DFT results

crystal; symmetry; case; theory; remark; electron-capture cross section of the +1 charge state at 300 K, direct multiphonon process [cm²]
bixbyite In2O3; Ia-3; Hg on In's site, on the In site with 6 O neighbours at a mean 2.19 Å, net spin 0 μB at charge +1 and 1 μB at charge 0; DD-r²SCAN + one-dimensional multiphonon theory with HSE06 coupling; "a lower electronic state was found; from an extrapolated curve; other routes probably dominate; depends on where the coupling is taken; such values missed their lab check badly, and real capture can be far faster"; 2e-23